DFT results

With PW6B95-D3(BJ)//ωB97X-D3(BJ), we obtain for the gas-phase ligand exchange NbCp(CO)4 + AlCl3 → NbCl(CO)4 + AlCpCl2 (remark: not checked against measurements) a molar reaction enthalpy ΔrH at T = 298 K of 150.6 kJ/mol.

With HSE06 at r2SCAN's lattice, we obtain for a defect pair of silver incorporated on the cadmium sublattice and phosphorus incorporated on the tellurium sublattice (Ag_Cd–P_Te) in zinc-blende cadmium telluride (F4̄3m, no. 216) (charge -1, C3v symmetry, local vibrational mode: the 2nd highest of 2) an ω_harm (64-site cell, 1 k-point) of 208 cm-1.

Calculations on *(CH₃)₃CNH₂ → *CH₃C(CH₂)(CH₃)NH₂ + *H on NH*-precovered Ir(111), 7.8 NH* nm⁻² (in-plane cell area 1.03 nm²) with RPBE//rev-vdW-DF2 (remark: the layer has a lower arrangement that the search missed; the barrier may be too high, as the path starts above the reactants' lowest state; the layer rearranges into a higher form than its reference, and a lower one may exist; it binds differently on the clean surface) yield a TS energy shift, covered minus clean surface, gas-referenced of 1.90 eV.

With r2SCAN+rVV10 on r2SCAN geometries, we obtain for the recoil ejection of Cu from the surface of copper (111) (clean starting surface, added oxygen coverage 1.5 nm⁻²) (Cu kicked along the outward surface normal, bonded to the surface by 9 Cu-Cu and 1 Cu-O bonds, 1.09 Å beneath the topmost atom, 0.66 nm² supercell, T = 0 K) (remark: the same calculation in r2SCAN missed its lab check on differences between elements' cohesive energies) a single-point removal energy of neutral Cu with no geometry optimization of 5.47 eV.

Calculations on ZnEt2 adsorbed on GaN(0001), with H on three in four of the top Ga atoms (coverage 0.95 per nm², reacted: split into ZnC2H5 (on H) and C2H5 (on Ga), 1 Zn-C bond opened) with HSE06-D3//r2SCAN+rVV10 (remark: not checked against measurements; the slab has an unscreened polarization field; other products may be lower) yield an E_ads for reactive adsorption from the gas phase (negative if exothermic) of -2.41 eV.

Calculations on an ordered monolayer of the thiol C7H8S (R-SH → RS* + H*, R = benzyl, H* on a surface anion) on rutile SnO₂, clean (110) surface (packing density 4.66 molecules/nm², 2 per supercell) with BEEF-vdW on rev-vdW-DF2 geometries (remark: not checked against measurements; sensitive to the slab's thickness) yield a monolayer formation energy per molecule from the uncoated substrate and the vapor (negative values favorable) of -1.08 eV.

With DFT-r2SCAN, we obtain for Al on Si's site next to B on Si's site in α-quartz SiO2 (P3221) (in its lowest form at each charge) (remark: the supercell may bias an open shell's anisotropy; not checked against measurements) a ∂E^f/∂ε_biax, (001) plane, tensile ε > 0, q = -1, EF = VBM of -4 meV/%, a strain derivative of the defect formation energy for uniaxial stress along [100] (tensile strain positive), charge state -1, EF at the VBM, minimum over defect orientations of -33 meV/% and a strain coefficient of the formation energy (tension positive) for uniaxial loading along [100] with free lateral relaxation, most positive over orientations, charge -1, Fermi level at EV of 29 meV/%.

With DFT-HSE06, we obtain for oxygen vacancy near the Al₂O₃/In₀.₅Ga₀.₅As(110) interface (0.8 Å into the amorphous Al2O3 from interface 2, the lower (110) face of In0.5Ga0.5As against Al2O3, at a site bonded to 2 Al + 1 Ga) (remark: one site in one model; includes a wider rearrangement of the stack; not converged with the cell's size; this method missed its lab check) an effective electron correlation energy, U_eff, of the defect in charge state -1 of 0.42 eV.

Calculations on randomly placed In atoms on W sites in cubic W (tungsten) (Im3̄m, no. 229) (defect-to-lattice-site ratio 12.0:100, frozen ions, orientationally averaged) with LDA + Kubo-Greenwood on PBEsol geometries (remark: spin-orbit coupling, which is left out, would probably raise it) yield a residual electrical resistivity of 132 μΩ-cm and a residual electrical resistivity normalized by defect concentration of 11 μΩ cm per % of sites.

With HISS, we obtain for C_Si + F near the 4H-SiC/SiO₂ interface (polar faces) (4H-SiC(0001) Si-face/SiO₂, interface no. 1, 5.8 Å on the semiconductor side) (remark: one site in one model; shallow levels aren't counted; includes a wider rearrangement of the stack) a favoured charge state with the Fermi energy at the 4H-SiC VBM of 3 e and a most stable charge state when EF lies at the CBM of 4H-SiC of -1 e.

Calculations on a free-standing (100) film of 6 cation layers cut from polar orthorhombic (Pca21) Hf0.5Zr0.5O2 (polar axis c, Hf and Zr in alternate planes, 1×2 cell, bare, doped with 1 Ba for Hf and 1 O vacancy per 51 Å² cell, dopants in the outermost cation layer at the face with the lower vacuum level before doping) with LDA on r2SCAN+rVV10 geometries (remark: the same calculation in r2SCAN+rVV10 missed its lab check) yield a segregation energy of Ba from the film's middle, negative if favorable of -2.781 eV per Ba.

With transition-state theory on r2SCAN+rVV10, we obtain for the reaction Si-O + NH3 → Si-NH2 + H-O of one molecule with one Si-O bond in non-crystalline Y₂Si₂O₇ (at a 1.64 Å scissile bond chosen as representative, where the attacked silicon has 4 O ligands and the leaving oxygen binds 1 Si and 2 Y at 121° and 128° to the bond) (remark: not checked against measurements; a learned potential made the glass; other bonds change too; may be several orders of magnitude too high; the search is unsure in glasses with a metal; the highest of 4 saddles; the H passes by way of another atom; includes the molecule's move from another atom, where it may react more easily; rough, as the saddle's unstable mode wasn't resolved; a higher saddle may lie on the way; no tunnelling or back reaction) a log10 rate coefficient (s⁻¹, molecule already at the bond, 25 °C) of -27.0.

With DFT-r2SCAN, we obtain for ZnO (P63mc) with Br on 1.39% of the O sites (5.9×10²⁰ cm⁻³) (periodic array of neutral dopants, at the undoped r2SCAN lattice, site symmetry 3m) (remark: not checked against measurements) an average distance from Br to its nearest neighbors of 2.472 angstrom, a distance from Br to its closest neighboring atom of 2.460 angstrom, a maximum nearest-neighbor (NN) distance d_max of Br of 2.507 angstrom, a displacement Δr of Br relative to the host lattice site of 0.06 angstrom and a ⟨dNN⟩ of the replaced atom in the pure host of 1.973 angstrom.

With ωB97M-V//ωB97X-D3(BJ), we obtain for the gas-phase dissociation ZnCl(NiPr2)⁺ → ZnCl + NiPr2⁺ (rearranged) (remark: not checked against measurements) a ΔE_diss(0 K) of 0.09 eV.

Calculations on CHC adsorbed on Ru(10-15) precovered with 8.9 O per nm² (1.35 nm² cell) with rev-vdW-DF2 (remark: this method missed its lab check on clean surfaces; the layer rearranges into a higher form than its reference, and a lower one may exist; the search may have missed a lower arrangement of the layer) yield a formation energy (reference species: CH₄(g), H₂(g)) of 2.36 eV and an adsorption energy difference from the bare surface (positive if weaker) of 1.08 eV.

Calculations on Cl on N's site beside Cl on N's site in free-standing monolayer h-BN with dielectric-dependent range-separated hybrid r2SCAN (remark: the same atoms are lower as another defect; the conduction band edge is a weakly bound state; an unsure charge correction; a charge is only barely stable; such values missed their lab check) yield a double acceptor level (2−/−) below Ec of 0.09 eV.

With LAK with a full core hole on r2SCAN geometries, we obtain for an O atom (neighbours Ga at 1.83 Å (which has 5 O), Zn at 1.96 Å (4 O), Zn at 2.03 Å (4 O), Zn at 2.23 Å (4 O)) in amorphous InGaZnO4 of low density (5.53 g/cm³) (defect-free, quenched sample 5, 1 eV broadening, energy scale calibrated to ZnO's measured peak) (remark: such values missed their lab check; a learned potential made the glass) an E_onset (O K-edge, σ = 0.25 Mb) of 532.27 eV, a centre of gravity of the oxygen K-edge X-ray absorption spectrum over 528–548 eV of 538.55 eV, a 1st peak energy in O K-XANES (of 2 peaks) of 535.4 eV and an O K-edge XAS peak position (peak 2 of 2) of 537.5 eV.

Calculations on the first transition state in the aqueous oxidation of the Si-Si bond of SiF3-Si(SiH3)(GeH3)2 (a cluster model of SiGe) by peracetic acid (3 further explicit waters, etchant at 1 mol/L, multistep oxidation; at this point: Si-O forms and H transfer) with ωB97M-V/SMD//B3LYP-D4 yield a Si-Si Wiberg bond order (bond to the leaving group) of 0.90, a charge of the central Si in Knizia's intrinsic atomic orbital scheme of 1.67 e, a leaving Si atom charge (IAO) of -0.18 e and a bond order (Wiberg) of the nascent Si–O bond of 0.28.

With DFT-r2SCAN, we obtain for an O atom (of a hydroxyl; neighbours In at 2.10 Å (which has 5 O), Zn at 2.26 Å (5 O), In at 2.28 Å (5 O); H at 0.990 Å; 0.99 Å from the defect) at an O vacancy holding two H (charge +2; as one H on metal and a hydroxyl; the missing O was bonded to 3 In and 1 Zn; nearest metals In at 2.2 Å, In at 2.4 Å, Zn at 2.5 Å, In at 3.1 Å and In at 3.2 Å) in amorphous In-Ga-Zn oxide (In:Ga:Zn = 1:3:6) (remark: not checked against measurements; a learned potential made the glass; without the cell's charged background, about 0.2 eV higher per unit of positive charge; with the core hole its sign may differ) an initial-state O 1s core-level binding energy shift relative to the O average in the defect-free film of 0.71 eV and an initial-state oxygen 1s core-electron binding energy minus that of the same atom without the defect of 1.24 eV.

With PBE0-D3(BJ)//ωB97X-D3(BJ), we obtain for the reactant complex of the gas-phase protolysis Rh(EtCp)(cod) + HCl → Rh(cod)Cl + EtCpH (singlet; EtCpH: 1-ethylcyclopentadiene, cod: 1,5-cyclooctadiene) (remark: not checked against measurements) a H − H(separated reactants) at 298 K of -30.3 kJ/mol.

With r2SCAN+rVV10 on r2SCAN geometries, we obtain for one impact of a neutral 50 eV Ar atom on clean (100) surface of TiN (perpendicular impact, aimed 1.08 Å laterally from a surface N at the very top and 1.12 Å from a Ti atom 0.2 Å beneath the top, 0 K slab, at the instant of greatest force on the projectile) (remark: not checked against measurements; one trajectory, not a mean) a potential energy with respect to the substrate at rest and the projectile at infinite separation of 22.91 eV.

Calculations on the gas-phase reaction GaH2Me → GaH2 + Me with a collision-limit estimate on PBE0-D3(BJ) (remark: not checked against measurements) yield a maximum possible log10 k∞ at 200 °C, k∞ in s⁻¹ of -16.6, a maximum possible log10 k∞ at 300 °C, k∞ in s⁻¹ of -10.6 and a maximum possible log10 k∞ at 400 °C, k∞ in s⁻¹ of -6.4.

Calculations on molybdenum incorporated on the silicon sublattice (Mo_Si) in 3C-silicon carbide (3C polytype, charge 0, spin 1, about Td symmetry, nucleus: Si with 4 C at 1.87 to 1.89 Å, 3.12 Å from the atom with the most spin, mean of 12 alike) with PBEsol on HSE06 geometries (remark: the isotropic part lacks core polarization) yield an isotropic HFCC of ²⁹Si of -25.6 MHz and a ²⁹Si anisotropic HFCC A_aniso (A∥ = A_iso + 2A_aniso) of -1.40 MHz.

Calculations on a single Mo adatom at an A step (with a square microfacet) of Mg(0001) with DFT-PBEsol (remark: the same calculation in r2SCAN+rVV10 missed its lab check on barriers; the adatom is metastable, as it's lower once it enters or rearranges the surface) yield a migration barrier along the step bottom, by hopping of 0.409 eV, an Ea for step descent by hopping (initial state at the upper step edge) of 0.615 eV and a step-down diffusion barrier via atomic exchange, relative to the upper-edge site of 0.001 eV.